{"formula": "a free-standing (001) film of 6 cation layers cut from monoclinic (P21/c) Hf0.5Zr0.5O2", "case": "Hf and Zr in alternate planes, with 1 × (O replaced by 2 F) on each face per 27 Å² cell", "xc": "PBEsol on r2SCAN+rVV10 geometries", "remark": "not checked against measurements", "surface formation energy (mean of both faces, relative to the crystal and free HF and H2O at 0 K) [J/m²]": 0.0, "energy with respect to the bulk monoclinic (P21/c) phase and isolated HF and H2O molecules at 0 K [meV per cation]": 4.4, "polymorph energy of the bulk from which the slab was cut, measured from the monoclinic (P21/c) bulk [meV per cation]": 0.1, "E(products) − E(reactants) per O replaced by 2 F when the clean slab reacts with HF and liberates H2O [eV]": -2.663, "magnitude of the vacuum-level step across the film [eV]": 0.07}
{"formula": "unsupported (01-12) slab of corundum-type α-Al2O3 (space group R-3c) containing 8 cation layers", "case": "hkl in the 4.8 × 4.8 × 13.0 Å cell setting, 1 HCl/24 Å² adsorbed on each face", "xc": "PBEsol on r2SCAN+rVV10 geometries", "remark": "not checked against measurements", "surface formation energy (mean of both faces, relative to the crystal and free HCl at 0 K) [J/m²]": 0.6, "energy with respect to the bulk α phase (corundum, R-3c) and gas-phase HCl at 0 K [meV per cation]": 119.3, "ΔE per adsorbed HCl with respect to the clean film (negative when adsorption is favored) [eV]": -1.828}
{"formula": "free-standing HfO2 slab (parent phase: monoclinic P21/c, orientation: (011), cation layers: 8)", "case": "3 O adsorbed as peroxide per 37 Å² cell on each surface", "xc": "LDA on r2SCAN+rVV10 geometries", "remark": "not checked against measurements", "surface formation energy (mean of both faces, relative to the crystal and free O2 at 0 K) [J/m²]": 2.1, "relative energy (references: bulk monoclinic P21/c and free O2, 0 K) [meV per cation]": 596.7, "energy change on O2 uptake by the bare film to form peroxide, per oxygen atom added (negative if favored) [eV]": 0.170, "magnitude of the vacuum-level step across the film [eV]": 1.20}
{"formula": "WSi2", "sg": "I4/mmm", "case": "(001) surface, outer planes as cut: Si/W/Si/Si at depths of 0.0/1.3/2.6/3.9 Å, axes: 3.2 × 3.2 × 7.9 Å", "xc": "optB88-vdW//rev-vdW-DF2", "remark": "not checked against measurements", "surface formation energy [J/m²]": 2.4}
{"formula": "titanium mononitride (TiN)", "sg": "Fm-3m", "case": "(335) surface plane, off-axis (111) (N termination), non-reconstructed, step termination of lowest PBEsol energy at midpoint μ, min. coordination 3 at N, nitrogen deficiency of 0.33 atoms/period after accounting for bulk and terraces", "xc": "LDA on rescaled PBEsol geometries", "remark": "not checked against measurements", "surface formation energy (chemical potentials midway between the pure elements' limits) [J/m²]": 3.6}
{"formula": "free-standing ZrO2 slab (parent phase: monoclinic P21/c, orientation: (010), cation layers: 6)", "case": "1 H2O adsorbed on each surface per 27 Å² cell", "xc": "r2SCAN+rVV10", "remark": "this method missed its lab check", "surface formation energy (mean of both faces, relative to the crystal and free H2O at 0 K) [J/m²]": 0.8, "ΔE per adsorbed H2O with respect to the clean film (negative when adsorption is favored) [eV]": -1.415}
{"formula": "tantalum metal (Ta)", "sg": "Im-3m", "case": "(310) surface plane, miscut from (110), without reconstruction", "measured": "Ta (bcc, Im-3m): mean surface energy = 2.8 J/m²", "xc": "RPBE on rescaled PBEsol geometries", "remark": "not checked against measurements", "surface formation energy [J/m²]": 2.4}
{"formula": "VSi2", "sg": "P6222", "case": "(11-22) surface, outer planes as cut: VSi2/Si/VSi/VSi2 at depths of 0.0/1.2/1.3/1.6 Å", "xc": "optB88-vdW//rev-vdW-DF2", "remark": "not checked against measurements", "surface formation energy [J/m²]": 2.3}
{"formula": "ruthenium aluminide (RuAl)", "sg": "Pm-3m", "case": "(201) surface plane, unreconstructed, vicinal to Al-ended (100), second lowest-energy edge termination in PBEsol at midway chemical potentials, whose least coordinated atom is Al with 8 neighbours, with 0.5 fewer Al atoms per period than the crystal and its terraces would have", "xc": "r2SCAN+rVV10 on rescaled PBEsol geometries", "remark": "not checked against measurements", "surface formation energy (chemical potentials midway between the pure elements' limits) [J/m²]": 2.4}
{"formula": "free-standing rock-salt (Fm-3m) AlN(110) slab with 9 cation layers", "case": "bare surfaces", "xc": "HSE06 on r2SCAN+rVV10 geometries", "remark": "not checked against measurements", "surface formation energy (mean of both faces) [J/m²]": 3.5, "energy difference ΔE relative to the bulk P63mc wurtzite polymorph [meV per cation]": 874.7, "energy of the crystal that it was cut from relative to the bulk wurtzite (P63mc) phase [meV per cation]": 313.3, "magnitude of the vacuum-level step across the film [eV]": 0.02}
{"formula": "TiSi", "sg": "Pnma", "case": "(101) surface, outer planes as cut: TiSi/Ti/Ti/TiSi at depths of 0.0/1.0/1.4/2.4 Å, axes: 6.5 × 3.6 × 5.0 Å", "xc": "RPBE//rev-vdW-DF2", "remark": "not checked against measurements", "surface formation energy (at mid-range chemical potentials) [J/m²]": 2.5}
{"formula": "Rh2Si(110) surface", "sg": "Pnma", "case": "outer planes as cut: Rh/Rh/Rh/Rh at depths of 0.0/0.4/0.6/1.0 Å, axes: 5.5 × 3.9 × 7.4 Å", "xc": "r2SCAN+rVV10//rev-vdW-DF2", "remark": "not checked against measurements", "surface formation energy (at mid-range chemical potentials) [J/m²]": 3.0}